First-principles data

Task: estimate the r²SCAN+rVV10 result for monoclinic P21/c ZrO2 with 18.8% cation-site Tm doping and 4.69% of O sites vacant for charge compensation (no applied stress, one SQS realization with cell contents Zr26Tm6O61) (remark: not checked against measurements; the monoclinic phase is strongly distorted).
Answer: bulk modulus (Voigt–Reuss–Hill average) 150 GPa and shear modulus (Voigt–Reuss–Hill average) 74 GPa

Task: estimate the DFT-PBEsol result for polar orthorhombic (Pca2_1) Hf0.5Zr0.5O2, La on 6.25% of cation sites, compensating O vacancies on 1.56% of O sites, uncompensated O vacancies on 1.56% of O sites (no applied stress, one SQS realization with cell contents Hf15Zr15La2O62) (remark: not checked against measurements; the gap is narrow, which makes responses unsure).
Answer: bulk modulus (Voigt–Reuss–Hill average) 196 GPa and shear modulus (Voigt–Reuss–Hill average) 96 GPa

Q: What does r²SCAN+rVV10 give for polar orthorhombic (Pca21) ZrO2 with La on 12.5% of the cation sites and compensating vacancies on 3.12% of the O sites, with the dopants clustered on neighbouring sites (stress-free, Zr28La4O62 cell) (remark: not checked against measurements; the polar phase is strongly distorted; uncertain, as one strain is very soft)?
A: The bulk modulus (Voigt–Reuss–Hill average) is 184 GPa and the shear modulus (Voigt–Reuss–Hill average) is 66 GPa.

Task: estimate the DFT-HSE06 result for polar orthorhombic (Pca21) ZrO2 with Cr on 6.25% of the cation sites and compensating vacancies on 1.56% of the O sites (stress-free, one quasi-random Zr30Cr2O63 cell) (remark: not checked against measurements).
Answer: bulk modulus (Voigt–Reuss–Hill average) 192 GPa and shear modulus (Voigt–Reuss–Hill average) 97 GPa